First-principles data

Task: estimate the r²SCAN result for Li2MnTeO6 (space group R3) (spins up-up-down).
Answer: max. atomic spin moment m_s 2.784 Bohr magnetons and E − E(FM start) 3.364 meV per Mn atom

Q: What does LDA+SOC give for oxygen (O) (space group P42/mnm) (at 3 GPa)?
A: The max. atomic spin moment m_s is 0.801 Bohr magnetons and the max. abs. orbital moment on a single atom is 0.001 Bohr magnetons.

Q: What does HSE give for CdCrF6 (space group R-3)?
A: The max. atomic spin moment m_s is 1.743 Bohr magnetons.

Task: estimate the GGA-PBEsol result for Fe4Ni3 (space group I4/mmm).
Answer: max. atomic spin moment m_s 2.389 Bohr magnetons

Q: What does TASK give for CaF6InV (space group P312) (+1% uniaxial strain along [0001])?
A: The max. atomic spin moment m_s is 1.966 Bohr magnetons.

Q: What does HSE give for Fe2NbO9Sr3 (space group P-3m1) (remark: doubtful: differences from other cells or methods may come from unequal k-meshes, smearings or other settings)?
A: The max. atomic spin moment m_s is 3.869 Bohr magnetons.

Task: estimate the PBEsol+SOC result for CaCe2O4 (space group Fd-3m).
Answer: max. atomic spin moment m_s 0.857 Bohr magnetons and max. abs. orbital moment on a single atom 0.611 Bohr magnetons

Q: What does GGA-PBEsol give for rokühnite (Cl2FeH4O2) (-1.5% uniaxial strain along [001])?
A: The max. atomic spin moment m_s is 3.533 Bohr magnetons and the uniaxial stress (+ tensile, − compressive) is -0.580 GPa.